Within PBEsol, lead at the iridium position in Ir2 S3 (Pbcn) (sublattice concentration 1/16) is found to have a substitutional energy of 2.37 eV.

Oxygen at the sulfur position (site 2 of 4) in Cd8 S4 Se1 Te3 (Pm) (sublattice concentration 1/8) was studied in r²SCAN+D4, where its substitutional energy equals 0.03 eV.

Within PBEsol, nickel at the cobalt position in Al6 Co1 Rh2 Ru3 (Cmmm) (sublattice concentration 1/4) (remark: doubtful: it relaxed to a cell whose proportions differ from the given one's by over 8%) is found to have a substitutional energy of -0.32 eV.

Sn substituting for Mo in ZrNbMoN3 (P-3m1) (1 in 8) was studied in PBEsol, where its substitutional energy equals 3.04 eV.

Within BEEF-vdW, tantalum at the vanadium position (next to 4 Co, 6 Ga and 4 V) in Co2 Ga2 V3 (R-3m) (sublattice concentration 1/12) (remark: doubtful: it includes the strain energy of another functional's geometry) is found to have a substitutional energy of 0.76 eV.

Within HSE06, tin at the lead position (site 1 of 4) in Pb7 Se2 Te5 (P-1) (sublattice concentration 1/14) (remark: doubtful: it includes the strain energy of another functional's geometry) is found to have a substitutional energy of 0.43 eV.

Within r²SCAN+D3(BJ)-ATM, lithium at the palladium position in Ba8 Cu1 Pd3 (R-3m) (sublattice concentration 1/6) (remark: doubtful: it includes the strain energy of another functional's geometry) is found to have a substitutional energy of 2.03 eV.

Within PBEsol, nickel at the aluminum position (site 1 of 3) in Al3 As2 B3 P4 (Cm) (sublattice concentration 1/6) is found to have a substitutional energy of 0.16 eV.

Within PBEsol, Ag substituting for Mg in Ba2MgH6 (Fm-3m) (1 in 8) is found to have a substitutional energy of 2.22 eV.

Within PBEsol, W substituting for Cr in K2MgH4Cr2O10 (P-1) (1 in 6) (remark: doubtful: the cell isn't fully relaxed) is found to have a substitutional energy of -1.28 eV.

Within PBEsol, Li substituting for Mg (next to 2 Ir, 5 La, 4 Mg and 1 Rh) in Mg4La2IrRh (Amm2) (1 in 12) is found to have a substitutional energy of 0.45 eV.

Within LDA, boron at the nitrogen position in Ca1 N1 Ni1 (P4_2/mmc) (sublattice concentration 1/8) (remark: doubtful: it includes the strain energy of another functional's geometry) is found to have a substitutional energy of 3.31 eV.

Within r²SCAN+D3(BJ)-ATM, bromine at the tellurium position (site 2 of 4) in Ga7 In1 S4 Te4 (P3m1) (sublattice concentration 1/12) is found to have a substitutional energy of 0.30 eV.

Within PET-MAD-S 1.6 (machine-learned potential), aluminum at the gallium position in Ca1 Ga2 Pd1 Pt1 (I-4m2) (sublattice concentration 1/10) is found to have a substitutional energy of -0.14 eV.

Tellurium at the sulfur position in In1 S2 Sc1 (P6_3/mmc) (sublattice concentration 1/16) was studied in r2SCAN (remark: doubtful: the cells may differ in a second way, such as a distortion that only some of them made, so their differences needn't come from the stated change), where its substitutional energy equals 1.13 eV.

Within r2SCAN, indium at the aluminum position in Al2 La1 Y1 (P4/mmm) (sublattice concentration 1/16) is found to have a substitutional energy of -0.33 eV.

Within LDA, iodine at the selenium position (next to 1 Cd and 3 Mg) in Cd1 Mg1 Se3 Zn1 (P3m1) (sublattice concentration 1/12) (remark: doubtful: it includes the strain energy of another functional's geometry) is found to have a substitutional energy of 1.20 eV.

Within HSE06, titanium at the germanium position in perovskite ZnGeO3 (Pnma) (sublattice concentration 1/8) is found to have a substitutional energy of -4.65 eV.

Arsenic at the tellurium position (site 2 of 2) in Ba4 Se1 Te3 (Pmmm) (sublattice concentration 1/12) was studied in r2SCAN, where its substitutional energy equals 2.48 eV.

Strontium at the lanthanum position in La1 O3 Y1 (P-6m2) (sublattice concentration 1/6) was studied in PBEsol, where its substitutional energy equals 3.14 eV.

Within r2SCAN, Al substituting for Ir in Nb3Ir (Pm-3n) (1 in 8) is found to have a substitutional energy of 1.00 eV.

Within N12, bismuth at the lead position (site 3 of 3) in Pb3 S4 Se1 Sn2 (C2) (sublattice concentration 1/15) (remark: doubtful: it includes the strain energy of another functional's geometry) is found to have a substitutional energy of 0.66 eV.

Within mBEEF, antimony at the gold position in Au3 Cu1 (Pm-3m) (sublattice concentration 1/24) (remark: doubtful: it includes the strain energy of another functional's geometry) is found to have a substitutional energy of 0.47 eV.

Within r2SCAN, antimony at the tantalum position (site 4 of 4) in a sheet of Se10 Ta4 W1 (sublattice concentration 1/8) is found to have a substitutional energy of 3.42 eV.